At the RPBE level, a single Sn adatom at a densely packed step edge of Ni(100) (remark: the same calculation in r2SCAN+rVV10 missed its lab check on metal adatoms) shows an adsorption energy at the step's foot, from the free atom (negative if bound) of -4.320 eV.
According to RPBE, a single Sb adatom at an A step (with a square microfacet) of Ru(0001) (remark: not checked against measurements) has an adsorption energy at the step's foot, from the free atom (negative if bound) of -4.783 eV.